monoclinic La₂Fe₂Al₂C [#12], +1.6% biaxial strain parallel to (001) by HSE12s (remark: without LO-TO splitting) → top zone-centre optical mode 753 1/cm
cubic Rb₂NaCaF₆ [#225] by HISS (remark: without LO-TO splitting) → top zone-centre optical mode 399 1/cm
tetragonal VRhZn [#129], -1% biaxial strain parallel to (001) by optB88-vdW (remark: doubtful: the average over energy may be far from the value at the Fermi level itself, and can even change the other way) → density of states within about 0.2 eV of the Fermi energy 0.667 states/eV per atom
HfZrTi2Nb2N6 [Amm2] by mBEEF → density of states within about 0.4 eV of the Fermi energy 0.402 states/eV per atom